DFT results

Si0.5Ge0.5(001)-(2×1), H-covered, reaction H* + H* → H2(g) (recombinative desorption) at neighbouring atoms of two dimers in one row (Si-H and Si-H), 2.46 nm² supercell by transition-state theory on ωB97M-V//r²SCAN+rVV10 (remark: r2SCAN+rVV10 missed its lab check on barriers; one random arrangement of the alloy) -> log10 of the rate constant in s⁻¹ at 400 °C -6.9, log10 of the rate constant in s⁻¹ at 600 °C -2.1, log10 of the rate constant in s⁻¹ at 800 °C 1.0, log10 of the rate constant in s⁻¹ at 1000 °C 3.1
silanol-terminated SiO2(101) in the α-cristobalite structure, α_OH = 4.9 OH/nm² (single silanols only), reaction O-Hf(MeCp)2(OMe)* + H2O → O-Hf(MeCp)2(OH)* + MeOH (co-reactant's ligand exchange; following O-H* + Hf(MeCp)2Me(OMe) → O-Hf(MeCp)2(OMe)* + CH4; the grafted Hf is bonded to one O of the surface), 1.63 nm² supercell by transition-state theory on RPBE//r²SCAN+rVV10 (remark: r2SCAN+rVV10 missed its lab check on barriers; a higher saddle may lie on the way) -> log10 k (s⁻¹) for barrier crossing from the adsorbed state, 300 °C -1.9, log10 k (s⁻¹) for barrier crossing from the adsorbed state, 400 °C 0.1